Computed values

At the r2SCAN+rVV10 level, cubic PaRbS₃ in Pm3̄m, #221 shows a net spin moment of 0.0 μB/atom.

At the r2SCAN+rVV10 level, trigonal IrNaS₂ in P3̄m1, #164 shows a net spin moment of 0.0 μB/atom.

At the r2SCAN+rVV10 level, orthorhombic CoK₂As₂ in Cmcm, #63 (remark: the magnetic order is undecided) shows a net spin moment of 0.4 μB/atom.

According to r2SCAN+rVV10, hexagonal ThSr₂S₃ in P6₃/mmc, #194 has a net spin moment of 0.0 μB/atom.

At the r2SCAN level, orthorhombic FeMnCl₄ in P2₁2₁2, #18 shows a net spin moment of 0.0 μB/atom.

According to r2SCAN, TaH2 in Fm-3m has a net spin moment of 0.0 μB/atom.

At the r2SCAN level, tetragonal AuPdLu in I4mm, #107 shows a net spin moment of 0.0 μB/atom.

According to r2SCAN, Cs3NbSn5 in Cmcm has a net spin moment of 0.0 μB/atom.

At the r2SCAN level, monoclinic NbCrCa₂O₆ in P2₁/c, #14 shows a net spin moment of 0.0 μB/atom.

According to r2SCAN, monoclinic In₃Ho₅ in C2/m, #12 (remark: 4f moments left out) has a net spin moment of 0.0 μB/atom.

According to r2SCAN+rVV10, cubic germanium phosphide in F4̄3m, #216 has a net spin moment of 0.0 μB/atom.

According to HSE06, CsCuZn2Se3 in P63/mmc has a net spin moment of 0.0 μB/atom.

At the r2SCAN level, LaAu2ZnSi in I4mm shows a net spin moment of 0.0 μB/atom.

At the r2SCAN level, hexagonal Pt₅Ir₂B in P6̄m2, #187 shows a net spin moment of 0.1 μB/atom.

According to r2SCAN, cubic Hg₃S₂F₂ in I2₁3, #199 has a net spin moment of 0.0 μB/atom.

According to PBE, orthorhombic NiNbSi in Pnma, #62 has a net spin moment of 0.0 μB/atom.